DFT results

With r2SCAN meta-GGA, we obtain for a (110)-oriented CoPt2Ni surface (P4/mmm, no. 123) (7.5 Å thick film) a ⟨dNN⟩ of 2.586 Å, a film thickness t from the outermost nuclear positions of 5.694 Å and a minimum distance between any two atoms of 2.567 Å. Calculations on the (010) surface of Sr2Ni2Sn2N (C2/m) (6.2 Å film) with r2SCAN meta-GGA yield a ⟨dNN⟩ of 2.220 Å, a film thickness t from the outermost nuclear positions of 4.357 Å and a minimum distance between any two atoms of 1.698 Å. With GGA-PBEsol, we obtain for a (100)-oriented MgMnGe surface (P4/nmm, no. 129) (5.7 Å thick film) a ⟨dNN⟩ of 2.525 Å, a film thickness t from the outermost nuclear positions of 4.029 Å and a minimum distance between any two atoms of 2.405 Å. With HSE06 hybrid DFT, we obtain for a (100)-oriented CsRbOsO4 surface (I-4, no. 82) (16.6 Å thick film) a ⟨dNN⟩ of 2.092 Å, a film thickness t from the outermost nuclear positions of 15.46 Å and a minimum distance between any two atoms of 1.740 Å. Calculations on a freestanding sheet of Mo2S3Se (Pmc2_1, no. 26) (1 monolayer) with HSE06+D3 yield a ⟨dNN⟩ of 2.401 Å, a vertical distance between the top and bottom atoms of 3.252 Å, a length of lattice vector a of 3.168 Å and a lattice parameter b of 5.481 Å. Calculations on a (110)-oriented TiTaW2 surface (F-43m, no. 216) (9.0 Å thick film) with r2SCAN meta-GGA yield a ⟨dNN⟩ of 2.673 Å, a film thickness t from the outermost nuclear positions of 6.841 Å and a minimum distance between any two atoms of 2.629 Å. Calculations on the (10-10) surface of RuRh2Pd (R-3m) (7.7 Å film) with r2SCAN meta-GGA yield a ⟨dNN⟩ of 2.600 Å, a film thickness t from the outermost nuclear positions of 7.011 Å and a minimum distance between any two atoms of 2.492 Å. With GGA-PBEsol, we obtain for a (101)-oriented SmCo2Ge2 surface (I4/mmm, no. 139) (3.7 Å thick film) a ⟨dNN⟩ of 2.375 Å, a film thickness t from the outermost nuclear positions of 3.216 Å and a minimum distance between any two atoms of 2.257 Å. Calculations on a (001)-oriented V3Mo surface (Cmcm, no. 63) (6.4 Å thick film) with r2SCAN meta-GGA yield a ⟨dNN⟩ of 2.566 Å, a film thickness t from the outermost nuclear positions of 4.301 Å and a minimum distance between any two atoms of 2.554 Å. With GGA-PBEsol, we obtain for a (101) film of NbIr (about 9 Å thick, with V for the outermost Nb) a ⟨dNN⟩ of 2.594 Å, a vertical distance between the top and bottom atoms of 6.590 Å and a substituent–host NN distance in the slab of 2.547 Å. With GGA-PBEsol, we obtain for a film, in (010) orientation, of K2NaGaAs2 (thickness ≈ 7 Å, Rb substituted for the outermost K) a ⟨dNN⟩ of 2.870 Å, a vertical distance between the top and bottom atoms of 5.348 Å and a substituent–host NN distance in the slab of 3.318 Å. With r2SCAN meta-GGA, we obtain for the (110) surface of BaCd2 (Imma) (4.4 Å film) a ⟨dNN⟩ of 3.100 Å, a film thickness t from the outermost nuclear positions of 3.115 Å and a minimum distance between any two atoms of 2.947 Å. With HSE06 hybrid DFT, we obtain for a (100)-oriented InAl2NP2 surface (I-4m2, no. 119) (9.4 Å thick film) a ⟨dNN⟩ of 2.151 Å, a film thickness t from the outermost nuclear positions of 8.183 Å and a minimum distance between any two atoms of 1.857 Å. With r2SCAN meta-GGA, we obtain for the (101) surface of SrCa5Zn4 (P4/mmm) (10.8 Å film) a ⟨dNN⟩ of 3.088 Å, a film thickness t from the outermost nuclear positions of 9.933 Å and a minimum distance between any two atoms of 2.584 Å. With GGA-PBEsol, we obtain for a film, in (001) orientation, of ZnInGa (film thickness ~12 Å, plane indexed on the ordered lattice, Pb replacing the outermost Ga atoms) a ⟨dNN⟩ of 2.685 Å, a vertical distance between the top and bottom atoms of 11.61 Å and a substituent–host NN distance in the slab of 2.842 Å. With GGA-PBEsol, we obtain for the (101) surface of Fe4Pt5Ni (P4/mmm) (10.6 Å film) a ⟨dNN⟩ of 2.530 Å, a film thickness t from the outermost nuclear positions of 10.01 Å and a minimum distance between any two atoms of 2.380 Å. Calculations on the (010) surface of eta-AuSn4 (Ccce) (17.6 Å film) with r2SCAN meta-GGA yield a ⟨dNN⟩ of 2.862 Å, a film thickness t from the outermost nuclear positions of 14.77 Å and a minimum distance between any two atoms of 2.812 Å. With HSE06+D3, we obtain for a freestanding sheet of HfSn4SSe9 (Cm, no. 8) (thickness of 2 layers) a ⟨dNN⟩ of 2.662 Å, a vertical distance between the top and bottom atoms of 9.652 Å and an avg. interlayer spacing of 6.380 Å. With r2SCAN meta-GGA, we obtain for a (110)-oriented Ti5AuIn4 surface (P4/mmm, no. 123) (8.3 Å thick film) a ⟨dNN⟩ of 2.869 Å, a film thickness t from the outermost nuclear positions of 6.681 Å and a minimum distance between any two atoms of 2.733 Å. Calculations on a (110)-oriented zircon-type scandium orthoarsenate surface (9.5 Å thick film) with r2SCAN meta-GGA yield a ⟨dNN⟩ of 1.768 Å, a film thickness t from the outermost nuclear positions of 9.073 Å and a minimum distance between any two atoms of 1.686 Å. With rev-vdW-DF2, we obtain for a sheet of Au2SbF8 (C2/m) (1 layer) a ⟨dNN⟩ of 1.930 Å, a vertical distance between the top and bottom atoms of 2.303 Å, a length of lattice vector a of 5.441 Å and a lattice parameter b of 14.47 Å. Calculations on a (11-20)-oriented B2NP surface (R3m, no. 160) (7.3 Å thick film) with r2SCAN meta-GGA yield a ⟨dNN⟩ of 1.664 Å, a film thickness t from the outermost nuclear positions of 6.834 Å and a minimum distance between any two atoms of 1.446 Å. With r2SCAN meta-GGA, we obtain for the (11-20) surface of LaPtBi (P63mc) (7.1 Å film) a ⟨dNN⟩ of 2.842 Å, a film thickness t from the outermost nuclear positions of 5.248 Å and a minimum distance between any two atoms of 2.771 Å. With GGA-PBEsol, we obtain for a film, in (001) orientation, of Ti2Co7 (thickness ≈ 12 Å, Cu substituted for the outermost Co) a ⟨dNN⟩ of 2.363 Å, a vertical distance between the top and bottom atoms of 9.991 Å and a substituent–host NN distance in the slab of 2.466 Å. With GGA-PBEsol, we obtain for the (0001) surface of SnTe2 (P-3m1) (11.3 Å film) a ⟨dNN⟩ of 2.987 Å, a film thickness t from the outermost nuclear positions of 8.883 Å and a minimum distance between any two atoms of 2.966 Å. Calculations on a (10-10)-oriented Sc3Pd2Zn3 surface (P-62m, no. 189) (17.9 Å thick film) with r2SCAN meta-GGA yield a ⟨dNN⟩ of 2.703 Å, a film thickness t from the outermost nuclear positions of 16.32 Å and a minimum distance between any two atoms of 2.655 Å. With r2SCAN meta-GGA, we obtain for the (110) surface of Zr2TiCu (P4/mmm) (8.7 Å film) a ⟨dNN⟩ of 2.722 Å, a film thickness t from the outermost nuclear positions of 6.691 Å and a minimum distance between any two atoms of 2.676 Å. With r2SCAN meta-GGA, we obtain for a (110)-oriented AgSn4Se5 surface (I4/m, no. 87) (13.0 Å thick film) a ⟨dNN⟩ of 2.750 Å, a film thickness t from the outermost nuclear positions of 11.38 Å and a minimum distance between any two atoms of 2.669 Å. With GGA-PBEsol, we obtain for a (10-10)-oriented Ag3ZnAl6 surface (P-3m1, no. 164) (10.2 Å thick film) a ⟨dNN⟩ of 2.670 Å, a film thickness t from the outermost nuclear positions of 8.927 Å and a minimum distance between any two atoms of 2.645 Å. Calculations on a (010)-oriented LaCu2F6 surface (C2/m, no. 12) (4.1 Å thick film) with r2SCAN meta-GGA yield a ⟨dNN⟩ of 1.997 Å, a film thickness t from the outermost nuclear positions of 3.026 Å and a minimum distance between any two atoms of 1.920 Å. Calculations on a (100)-oriented ZrTa2N surface (P4/nmm, no. 129) (8.2 Å thick film) with r2SCAN meta-GGA yield a ⟨dNN⟩ of 2.281 Å, a film thickness t from the outermost nuclear positions of 6.626 Å and a minimum distance between any two atoms of 1.966 Å. With r2SCAN meta-GGA, we obtain for a (110)-oriented Ti5Rh4Pt surface (P4/mmm, no. 123) (4.1 Å thick film) a ⟨dNN⟩ of 2.593 Å, a film thickness t from the outermost nuclear positions of 2.178 Å and a minimum distance between any two atoms of 2.565 Å.